First-principles data

| Formula | System | Functional | Remark | Initial-state O 1s core-level shift (CLS) from the mean O binding energy in the defect-free film [eV] | Defect-induced initial-state shift in the O 1s binding energy of the same atom [eV] |
|---|---|---|---|---|---|
| Ga2O3 in the amorphous phase | O atom (bonded to 3 Ga; 2.85 Å from the defect) at an O vacancy holding two H (charge 0; as two H on metals; the missing O was bonded to 3 Ga; nearest metals Ga at 1.6 Å, Ga at 1.8 Å, Ga at 2.7 Å, Ga at 2.8 Å and Ga at 3.4 Å) | r2SCAN | not checked against measurements; a learned potential made the glass; with the core hole its sign may differ | 0.00 | 0.17 |
| InGaZnO4 (amorphous, low density, 5.24 g/cm³) | O atom (bonded to 1 In and 2 Ga; 3.58 Å from the defect) at interstitial H (charge +1; as a hydroxyl; nearest metals In at 2.6 Å, Zn at 2.6 Å, Ga at 2.7 Å, In at 2.8 Å and Zn at 2.8 Å) | r2SCAN | not checked against measurements; a learned potential made the glass; without the cell's charged background, about 0.2 eV higher per unit of positive charge; with the core hole its sign may differ | 0.43 | 0.37 |
| a-In–Ga–Zn–O with cation ratio In:Ga:Zn = 2:3:1 | O atom (bonded to 2 In and 1 Ga; 3.20 Å from the defect) at interstitial H (charge -1; as H on metal; nearest metals Ga at 1.8 Å, In at 2.0 Å, Ga at 2.8 Å, Ga at 3.0 Å and Ga at 3.2 Å) | r2SCAN | not checked against measurements; a learned potential made the glass; usually not the lowest form at this charge; without the cell's charged background, about 0.2 eV higher per unit of positive charge; with the core hole its sign may differ | -0.38 | 0.04 |
| amorphous In-Ga-O with In:Ga = 1:2 | O atom (bonded to 1 In and 3 Ga; 2.64 Å from the defect) at an O vacancy holding one H (charge -1; as H on metal; the missing O was bonded to 1 In and 3 Ga; nearest metals In at 2.0 Å, Ga at 2.1 Å, Ga at 2.2 Å, Ga at 2.4 Å and Ga at 3.2 Å) | r2SCAN | not checked against measurements; a learned potential made the glass; metals trap two of the electrons, and in HSE06 such forms are almost never as stable as charge +1; without the cell's charged background, about 0.2 eV higher per unit of positive charge; with the core hole its sign may differ | -0.17 | -0.09 |
| a-In–Ga–Zn–O with cation ratio In:Ga:Zn = 1:3:2 | O atom (bonded to 2 Ga and 1 Zn; 3.01 Å from the defect) at interstitial H (charge +1; as a hydroxyl; nearest metals Ga at 2.5 Å, Zn at 2.6 Å, Zn at 2.6 Å, Zn at 2.7 Å and Zn at 2.7 Å) | r2SCAN | not checked against measurements; a learned potential made the glass; without the cell's charged background, about 0.2 eV higher per unit of positive charge; with the core hole its sign may differ | 0.39 | 0.03 |
| amorphous Ga-Zn oxide (Ga:Zn = 5:1) | O atom (bonded to 2 Ga and 1 Zn; 2.85 Å from the defect) at interstitial H (charge -1; as a hydroxyl; nearest metals Ga at 2.6 Å, Zn at 2.7 Å, Ga at 3.1 Å, Ga at 3.2 Å and Ga at 3.3 Å) | r2SCAN | not checked against measurements; a learned potential made the glass; metals trap two of the electrons, and in HSE06 such forms are almost never as stable as charge +1; includes a lasting rearrangement of the glass; without the cell's charged background, about 0.2 eV higher per unit of positive charge; with the core hole its sign may differ | -0.20 | 0.22 |
| amorphous In-Zn-O with In:Zn = 1:1 | O atom (bonded to 4 In; 2.77 Å from the defect) at interstitial H (charge -1; as H on metal; nearest metals In at 1.7 Å, In at 1.9 Å, In at 2.7 Å, In at 2.8 Å and In at 3.4 Å) | r2SCAN | not checked against measurements; a learned potential made the glass; usually not the lowest form at this charge; without the cell's charged background, about 0.2 eV higher per unit of positive charge; with the core hole its sign may differ | 0.13 | 0.20 |
| amorphous In-Ga-O with In:Ga = 3:1 | O atom (bonded to 3 In and 1 Ga; to 2 In and 1 Ga without the defect; 3.86 Å from the defect) at interstitial H (charge -1; as a hydroxyl; nearest metals Ga at 2.5 Å, In at 2.6 Å, In at 2.9 Å, Ga at 3.0 Å and In at 3.1 Å) | r2SCAN | not checked against measurements; a learned potential made the glass; metals trap two of the electrons, and in HSE06 such forms are almost never as stable as charge +1; without the cell's charged background, about 0.2 eV higher per unit of positive charge; with the core hole its sign may differ | 0.40 | 0.45 |
| amorphous In-Ga-Zn oxide (In:Ga:Zn = 4:2:3) | O atom (bonded to 1 Ga and 2 Zn; 3.79 Å from the defect) at interstitial H (charge -1; as a hydroxyl; nearest metals In at 2.3 Å, In at 2.5 Å, Zn at 2.5 Å, In at 2.6 Å and In at 2.8 Å) | r2SCAN | not checked against measurements; a learned potential made the glass; metals trap two of the electrons, and in HSE06 such forms are almost never as stable as charge +1; without the cell's charged background, about 0.2 eV higher per unit of positive charge; with the core hole its sign may differ | -0.32 | 0.20 |
| a-In–Ga–Zn–O with cation ratio In:Ga:Zn = 2:2:1 | O atom (bonded to 2 In and 1 Ga; 2.70 Å from the defect) at interstitial H (charge -1; as H on metal; nearest metals In at 1.9 Å, In at 2.0 Å, In at 2.2 Å, Zn at 2.9 Å and Ga at 3.2 Å) | r2SCAN | not checked against measurements; a learned potential made the glass; usually not the lowest form at this charge; without the cell's charged background, about 0.2 eV higher per unit of positive charge; with the core hole its sign may differ | -0.32 | -0.35 |
| a-In–Ga–Zn–O with cation ratio In:Ga:Zn = 2:1:1 | O atom (bonded to 2 In and 2 Zn; 3.21 Å from the defect) at interstitial H (charge -1; as H on metal; nearest metals Zn at 1.7 Å, In at 2.0 Å, Ga at 2.7 Å, In at 3.2 Å and In at 3.3 Å) | r2SCAN | not checked against measurements; a learned potential made the glass; usually not the lowest form at this charge; without the cell's charged background, about 0.2 eV higher per unit of positive charge; with the core hole its sign may differ | 0.54 | -0.05 |
| a-In–Ga–Zn–O with cation ratio In:Ga:Zn = 2:1:2 | O atom (bonded to 1 In, 1 Ga and 1 Zn; 3.34 Å from the defect) at interstitial H (charge -1; as a hydroxyl; nearest metals Ga at 2.3 Å, In at 2.4 Å, Zn at 2.7 Å, In at 2.7 Å and Zn at 2.8 Å) | r2SCAN | not checked against measurements; a learned potential made the glass; it may ionize in a larger cell; metals trap two of the electrons, and in HSE06 such forms are almost never as stable as charge +1; without the cell's charged background, about 0.2 eV higher per unit of positive charge; with the core hole its sign may differ | -0.41 | 0.08 |